formula  symmetry  theory  result
rhombohedral Cd₅S₂SeTe₂  #160  r²SCAN+D3(BJ)-ATM  electron band mass 0.11 m0
tetragonal La₄Zn₂O  #139  hybrid DFT (HSE06)  ΔH_f -0.99 eV per atom
monoclinic Cu₂B₂STeSe₂  #5  r²SCAN+D3(BJ)  electron band mass 0.37 m0
monoclinic SrN₃Cl  #11  DFT-PBEsol  G_Hill 24.51 GPa; aggregate Young's modulus Y (VRH) 62.35 GPa; highest zone-center phonon frequency of the computed cell 2152 1/cm; Voigt-Reuss-Hill Poisson ratio ν_VRH 0.272; longitudinal sound velocity v_l (polycrystalline) 4.849 km/s; transverse acoustic velocity v_T in polycrystalline form 2.716 km/s